Simulation summary

scandium digermanide [Cmcm, #63] | HISS | average volume per atom 18.1 Å³/atom